r2SCAN+rVV10 gives Pb3SnBr8 in R-3m a VB1–VB2 splitting of 0.48 eV.
r2SCAN+rVV10 predicts that Cs3Pr2PmSe6 in C2/m has a VB1–VB2 splitting of 0.00 eV.
r2SCAN predicts that Pr2ZnGeO6 in R-3, #148 has a VB1–VB2 splitting of 0.00 eV.
r2SCAN+rVV10 predicts that Cs4Ca3Cl10 in I4/mmm, #139 has a VB1–VB2 splitting of 0.00 eV.
r2SCAN+rVV10 gives Sr2CaSnTe4 in P2/m, #10 a VB1–VB2 splitting of 0.57 eV.
r2SCAN+rVV10 gives Ba2NBr in R3m a VB1–VB2 splitting of 0.08 eV.
r2SCAN predicts that NaAu(IO3)4 in P1, #1 has a VB1–VB2 splitting of 0.02 eV.
r2SCAN+rVV10 predicts that Ba2HI2F in P-4m2, #115 has a VB1–VB2 splitting of 0.37 eV.
r2SCAN gives Ba2As3O6Br in P21/m, #11 a VB1–VB2 splitting of 0.06 eV.
r2SCAN gives PtGeSe in Pca21 a VB1–VB2 splitting of 0.14 eV.
r2SCAN+rVV10 gives BaCaAuBi in F-43m a VB1–VB2 splitting of 0.94 eV.
r2SCAN predicts that CsRbAt2O6 in Pm, #6 has a VB1–VB2 splitting of 0.69 eV.